* amorphous Si:H at 10 at.% H concentration (cell composition H12Si108), reaction Si-H + CH3OH → Si-OCH3 + H2 of one molecule with one Si-H bond, one 1.5 Å target bond screened for a low TS, attacked Si coordinated by H (1.50 Å), Si (2.32 Å), Si (2.36 Å) and Si (2.37 Å), leaving H coordinated by 1 Si: transition-state theory on r2SCAN+rVV10 (remark: not checked against measurements; a learned potential made the glass; other bonds change too; includes the molecule's move from another atom, where it may react more easily; no tunnelling or back reaction) base-10 logarithm of the ZPE-inclusive rate prefactor in s⁻¹ at 25 °C 15.3, log₁₀ of the elementary-step rate constant in s⁻¹ once the molecule has reached the bond, at 400 °C 2.4, base-10 logarithm of the ZPE-inclusive rate prefactor in s⁻¹ at 400 °C 14.0, log₁₀ of the elementary-step rate constant in s⁻¹ once the molecule has reached the bond, at 900 °C 7.0, base-10 logarithm of the ZPE-inclusive rate prefactor in s⁻¹ at 900 °C 13.7
* amorphous SiO_x network with stoichiometry x = 1.5 (represented by Si44O66), reaction Si-O + HCl → Si-Cl + H-O of one molecule with one Si-O bond, for a single 1.66 Å bond selected for its low transition-state energy, attacked Si coordinated by 2 O and 2 Si, leaving O by 2 Si, Si–O–Si angle 145°: transition-state theory on r2SCAN+rVV10 (remark: not checked against measurements; the glass is a bond-switching model; rough, as the saddle's unstable mode wasn't resolved; no tunnelling or back reaction) base-10 logarithm of the ZPE-inclusive rate prefactor in s⁻¹ at 900 °C 12.0
* glassy TiSi2O6, reaction Si-O + H2O → Si-OH + H-O of one molecule with one Si-O bond, single site picked for low TS energy, d(Si–O) = 1.61 Å, attacked Si coordination 4 O, leaving O coordination 1 Si + 2 Ti, angles to the bond at that O = 111°, 138°: transition-state theory on r2SCAN+rVV10 (remark: not checked against measurements; a learned potential made the glass; other bonds change too; includes the molecule's move from another atom, where it may react more easily; the attacked bond doesn't fully break; no tunnelling or back reaction) base-10 logarithm of the ZPE-inclusive rate prefactor in s⁻¹ at 25 °C 13.4, base-10 logarithm of the ZPE-inclusive rate prefactor in s⁻¹ at 400 °C 13.2, base-10 logarithm of the ZPE-inclusive rate prefactor in s⁻¹ at 900 °C 13.2
* carbon-doped oxide (SiCOH) with one CH3 per Si (amorphous Si22C22O33H66 model), reaction Si-O + CH3OH → Si-OCH3 + H-O of one molecule with one Si-O bond, for one representative 1.63 Å Si–O bond, attacked Si coordinated by 3 O and 1 C, leaving O by 2 Si, Si–O–Si angle 148°: transition-state theory on r2SCAN+rVV10 (remark: not checked against measurements; the glass is a bond-switching model; no tunnelling or back reaction) base-10 logarithm of the ZPE-inclusive rate prefactor in s⁻¹ at 25 °C 13.2, log₁₀ of the elementary-step rate constant in s⁻¹ once the molecule has reached the bond, at 400 °C -1.5, log10(r/s⁻¹) for the per-bond rate r at 400 °C and an equilibrium gas pressure of 1 bar -7.5, base-10 logarithm of the ZPE-inclusive rate prefactor in s⁻¹ at 400 °C 12.3, log₁₀ of the elementary-step rate constant in s⁻¹ once the molecule has reached the bond, at 900 °C 4.1, log10(r/s⁻¹) for the per-bond rate r at 900 °C and an equilibrium gas pressure of 1 bar -2.6
* hydrogenated amorphous silicon carbide (SiC:H) with 42% H (modelled as Si40C44H60), reaction Si-H + HBr → Si-Br + H2 of one molecule with one Si-H bond, at one 1.49 Å bond picked as typical, with the attacked Si bonded to 2 H and 2 C, and the leaving H to 1 Si: transition-state theory on r2SCAN+rVV10 (remark: not checked against measurements; the glass is a bond-switching model; no tunnelling or back reaction) base-10 logarithm of the ZPE-inclusive rate prefactor in s⁻¹ at 900 °C 13.0